First-principles data

We ran r2SCAN on Fe₄Co₆AlGa in I4/mmm, tetragonal and found that its calculated band gap is 0.00 eV.
We ran rev-vdW-DF2 on a sheet of CrGaS2Br2 in Pmm2 (2 layers) and found that its calculated band gap is 0.39 eV.
When the (11-20) facet of InGa₄Sb₅ in R3m, rhombohedral (6.6 Å film) is calculated with PBEsol (remark: doubtful: the k-points may have missed a band edge, or a crossing of bands), the work function is 4.60 eV.
We ran PBE0@PBE on the (100) facet of Ag₃PS₄ (silver thiophosphate) in Pmn2₁, orthorhombic (11.3 Å film) and found that its electron affinity is 3.16 eV.
When a neutral Al vacancy (site 2 of 2) in InAl₂As₃ in P3m1, trigonal (24-atom cell) is calculated with PBE0 (remark: doubtful), the net spin moment of the cell is 0.500 μB and the largest spin moment on one atom is 0.058 μB.
We ran r2SCAN on a neutral Mg vacancy (6-fold site) in Li₂Mg₃As₂S in P4/mmm, tetragonal (32-atom cell, from the pure elements) (remark: doubtful: it includes the strain energy of another functional's geometry) and found that its formation energy is 2.79 eV.
We ran mBJ on In₆PAs₅ in P1, triclinic and found that its calculated widest gap near the Fermi level is 0.731 eV and its calculated gap between filled and empty levels is 0.731 eV.
We ran LDA on a neutral Sn vacancy in SnSi₂ in I4/mmm, tetragonal (27-atom cell, Sn-rich) (remark: doubtful: it includes the strain energy of another functional's geometry) and found that its formation energy is 0.90 eV.
We ran rev-vdW-DF2 on HfWS2Se2 in P3m1 and found that its density of states within about 0.4 eV of the Fermi level is 0.178 states/eV per atom.
When AlGa₃N₄ in Cm, monoclinic is calculated with r2SCAN, the volume is 11.2 Å³/atom.
When BaPbHfZrO₆ in Pmmm, orthorhombic is calculated with PBEsol, the highest zone-centre vibration of the computed cell is 794.9 cm⁻¹.
When the (10-10) facet of NbReSi in P-62m, hexagonal (6.0 Å film) is calculated with MACE-MPA-0 (machine-learned potential), the surface energy is 2.63 J/m2.
We ran LDA on Y4HfTi2SnO14 in C2/m (remark: doubtful: it includes the strain energy of another functional's geometry) and found that its energy of mixing from Y4Ti3SnO14 and Y4Hf3SnO14 in the R-3m structure is 1.171 meV/atom.
We ran r2SCAN on the (100) facet of SnSi₃ in C2/m, monoclinic (6.6 Å film, hydrogen-capped) and found that its calculated smallest direct gap is 1.435 eV.
When Hf substituting for Ga in In3GaSb4 in P-43m (1 in 4) is calculated with PW91, the largest spin moment on one atom is 0.571 μB.
When Mn₂FeCo₃P₃ in Amm2, orthorhombic is calculated with PET-OMat-S (machine-learned potential), the shear modulus (Hill average) is 86.70 GPa, the Young's modulus (Hill average) is 225.9 GPa, the highest zone-centre vibration of the computed cell is 419.1 cm⁻¹, the energy of mixing from MnCoP and FeCoP in the P-62m structure is 1.743 meV/atom, the Poisson's ratio (Hill average) is 0.303 and the longitudinal speed of sound in a polycrystal is 6.529 km/s.